- trigonal Si8C7Ge (P3m1): rev-vdW-DF2 lattice parameter along the a axis 3.067 Å, lattice parameter c 23.42 Å, ρ_calc 3.320 g/cc, mean NN distance 1.923 Å, d_min(Ge–first shell) 2.505 Å, longest Ge bond length in the first coordination shell 2.505 Å